According to r2SCAN, neutral O at an interstitial site (O_i) in rhombohedral Ti2InS (space group R3m, rhombohedral) (periodic cell with 28 atoms) has a density of states N(E) averaged over approximately E_F ± 0.4 eV of 0.647 states/eV per atom.